Computed values

## monoclinic Ca2Br3Cl (No. 6)
DFT (r2SCAN) results
minimum first-shell distance around Cl: 2.764 angstrom
longest Cl bond length in the first coordination shell: 2.764 angstrom